DFT results

3C-carborundum in F-43m, F substitutional on C (F(C)), net spin moment: 1 μB for charge +2, 0 μB for charge +1; HSE06 (remark: one vibration describes it poorly; such values missed their lab check); Huang Rhys factor (charge +2, from the geometry of charge +1) 37; effective phonon energy (charge +2, along the +2/+1 configuration coordinate) 28 meV; Huang Rhys factor (charge +1, from the geometry of charge +2) 10; effective phonon energy (charge +1, along the +2/+1 configuration coordinate) 34 meV
rutile tin(IV) oxide, vanadium diffusing interstitially, path: the lowest for long-range travel along one line, charge +4; HSE06 (remark: not checked against measurements); migration barrier 0.60 eV; migration volume (positive if pressure raises the barrier) 3.4 Å³